DFT results

Y4Hf3Ge3O18 (Cm) by r²SCAN+rVV10 (remark: doubtful) -> orientationally averaged effective hole mass (harmonic average) 1.550 m_e
Lu3NiAl3Ge2 (P-62m), on the lattice of Y3NiAl3Ge2 by GGA-PBEsol -> average nearest-neighbor distance 2.683 Å, average nearest-neighbor distance at the 11-coordinate Lu site 3.069 Å
MgPbSnS$_3$ (P3m1, #156) by MACE-MPA-0 (machine-learned potential) -> elastic constant C$_{44}$ 36.71 GPa, Poisson's ratio (Voigt–Reuss–Hill average) 0.306, polycrystalline longitudinal sound velocity 4.104 km/s, transverse acoustic velocity v$_T$ in polycrystalline form 2.170 km/s, elastic Debye temperature θ$_D$ 252.6 K
Sr$_2$CdZnO$_2$Te$_2$ (P3m1, #156) by r²SCAN -> elastic constant C$_{13}$ 29.24 GPa, elastic constant C$_{33}$ 71.03 GPa, elastic constant C$_{44}$ 23.07 GPa, Poisson's ratio (Voigt–Reuss–Hill average) 0.289, polycrystalline longitudinal sound velocity 3.904 km/s, transverse acoustic velocity v$_T$ in polycrystalline form 2.128 km/s
BaLaZnNbO$_6$ (P1, #1) by HSE06+BSE (remark: doubtful) -> exciton binding energy (lowest direct state) 0.534 eV, optical gap (lowest bright exciton) 4.364 eV, n(589 nm) with excitonic effects 2.273
MgRuAl (Amm2), on the lattice of MgRuGa by GGA-PBEsol -> average DOS within approximately ±0.2 eV of the Fermi level 0.374 states/eV per atom
Li$_{12}$As$_2$BiP (Imm2, #44), ε_[010] = -2.4%, uniaxial by PET-OMAD-S (machine-learned potential) -> cell volume per atom 16 Å^3/atom
CsTiSe$_2$ (C2/c, #15) by B3LYP -> net magnetic moment μ 0.2 Bohr magnetons per atom
TiMnFePt (Pmmm, #47), ε_[001] = -2.4%, uniaxial by r²SCAN (remark: doubtful) -> average DOS within approximately ±0.2 eV of the Fermi level 0.598 states/eV per atom, mean Fermi speed 3.008 10⁵ m/s, near-E$_F$ spin polarization -80.52 %, largest local spin magnetic moment μ$_{spin}$ 3.579 μ_B, energy relative to the unstrained structure 1.181 meV per atom, axial stress under uniaxial loading (tensile positive) -0.797 GPa
Sc$_3$Al$_2$N$_5$ (I-4m2, #119) by PET-MAD-S 1.6 (machine-learned potential) -> cell volume per atom 13 Å^3/atom
TaPtGe (P21/m) by LDA -> cell volume per atom 16 Å^3/atom
CoGaGe (Pnma, #62), (001) plane strained biaxially by -2.25% by vdW-DF-cx -> average DOS within approximately ±0.4 eV of the Fermi level 0.585 states/eV per atom
HgAg$_4$ (Immm, #71) by HSE12 -> average DOS within approximately ±0.2 eV of the Fermi level 0.225 states/eV per atom
GaSeS (P-1, #2) by rVV10 (remark: without LO-TO splitting) -> highest Γ-point phonon frequency 381 cm^-1
Cd6SSeTe4 (P-3m1) by MACE-MPA-0 (machine-learned potential) -> formation energy -0.4 eV per atom
TaCr$_3$Al$_2$C$_2$ (P3m1, #156) by MS-PBEl -> average DOS within approximately ±0.2 eV of the Fermi level 0.592 states/eV per atom